{"formula": "cubic copper (Cu)", "sg": "Fm-3m, No. 225", "case": "(100) cleavage with La replacing Cu atoms at the fracture plane, lanthanum sheet concentration 3.92/nm², equivalent to 1 in every 4 primitive planar cells, neutral supercell, split at an interlayer distance of 1.79 Å", "xc": "RPBE on rescaled r2SCAN geometries", "remark": "the same calculation in r2SCAN missed its lab check", "segregation energy per La atom from the bulk to the relaxed fracture surface (negative for an embrittler) [eV]": -2.62, "relative shift of the relaxed separation work from the pure-crystal value [%]": -62.6}